Formula	System	Functional	Remark	lg(k_f/s⁻¹), ZPE-corrected, at 125 °C	lg(k_f/s⁻¹), ZPE-corrected, at 400 °C	Base-10 logarithm of the reverse rate constant (s⁻¹) including zero-point energy at 125 °C	Base-10 logarithm of the reverse rate constant (s⁻¹) including zero-point energy at 400 °C
Si dangling bond back-bonded to three Si atoms near the HfSiO4/Si(001) interface	0.5 Å into the Si from interface 2, the lower (001) face of Si against HfSiO4, total charge 0, reaction: Si• + HCl → Si-Cl + H	HSE06 + transition-state theory with a kT/h prefactor	one path at one site in one model; a route with other bond changes is lower; the released atom ends up bonded, not free; not checked against measurements	6.5	9.4	-10.0	-0.4